Simulation summary

Crystal  Space group  System  Functional  Remark  Result
YTi₂Ga₂  #139  (100) facet, 4.0 Å film  DFT-HSE06  -  electronic DOS in a window of about ±0.2 eV centered on the Fermi energy 0.522 states/eV per atom; spin polarisation in the vicinity of the Fermi level 32.13 %; maximum local spin moment 1.194 μ_B
trinickel nitride  #182  (112̄0) facet, 6.8 Å film  PET-OMat-S (machine-learned potential)  -  γ_surf 1.82 J m⁻²
Cd4Al15GeAs16S4  R3m  -  HSEsol  doubtful  calculated largest energy gap near the Fermi level 1.082 eV; maximum local spin moment 0.026 μ_B
DySI  #59  -  HISS  not the ground state; doubtful  calculated band gap 3.62 eV
Bi₂OSF₂  #26  -  DFT-r2SCAN  without LO-TO splitting  highest-frequency Γ mode without LO–TO splitting 528 1/cm
ZrTi₂Pt₂NiGe₃  #8  -  TM  doubtful: it includes the strain energy of another functional's geometry  formation energy per atom -0.80 eV per atom
Cs₂CdSnTe₄  #121  -  DFT-PBEsol  -  effective mass of electrons 0.35 m0
W3Mo3Ni2  P4mm  neutral Ni vacancy (next to 8 Mo and 4 W), 32-atom cell  DFT-HSE06  -  electronic DOS in a window of about ±0.4 eV centered on the Fermi energy 0.677 states/eV per atom